Calculated properties

Within HSE06//r2SCAN+rVV10, initially bare a-InGaZnO4 after replacement of 7.7 O/nm² with Cl (2 Cl per O replaced) (1.16 nm² slab cell) (remark: a rebuilt layer, which a real surface needn't reach; one patch of a glass that a learned potential made) is found to have a shift of the vacuum level from the unmodified surface (against the potential deep in the slab) of 1.51 eV.
The reaction [C7H5O2]* + MoO2Cl2 → Cl* + [C7H5O2]MoO2Cl at a full inhibitor layer of benzoic acid (bound by PhCOOH + NH2* → C7H5O2* + NH3; 4.3 per nm²), less one molecule per cell, on amorphous Si3N4 with 4.3 NH2 and 4.3 NH per nm² (1.16 nm² cell, gas at 10 Pa) was studied in transition-state theory on optB88-vdW//r2SCAN+rVV10 (remark: not checked against measurements; from a constrained structure, not a true saddle; its edge-sharing tetrahedra may be unusually reactive; one patch of a glass that a learned potential made; the slab has a lower form; the true top may be higher; with estimated vibrations), where its log10 of the rate constant of the reaction from the adsorbed state in s⁻¹ (400 °C) equals 1.1.